DFT results

r2SCAN+rVV10 run on NMe3 adsorbed on bare CoSi2(111), ending in a Si-Co-Si trilayer, coverage 0.91 per nm², intact finished: d_min(N_ads-Si_surf) = 2.04 Å, maximum change in C–N bond length upon adsorption = 0.035 Å, maximum change in C–H bond length upon adsorption = -0.016 Å
rev-vdW-DF2 run on surface species SiH3OCH(CH2N(CH3)2)(CH3) on mixed-terminated (Ni/Si) NiSi(111) (remark: some starts fell apart, so it may be short-lived) finished: d_min(N–Si), adsorbate N to surface Si = 2.13 Å, longest C–C bond in the adsorbed species = 1.54 Å, length of the longest C-N bond within the adsorbed species = 1.50 Å, internal C-O bond length of the adsorbate = 1.43 Å, internal O-Si bond length of the adsorbate = 1.67 Å, length of the longest Si-H bond within the adsorbed species = 1.50 Å
rev-vdW-DF2 run on (CH3)3CN adsorbed on Si-terminated Mo3Si(110) finished: d_min(N–Si), adsorbate N to surface Si = 1.77 Å, d_min(N–Mo), adsorbate N to surface Mo = 2.17 Å, longest C–C bond in the adsorbed species = 1.54 Å, internal C-N bond length of the adsorbate = 1.50 Å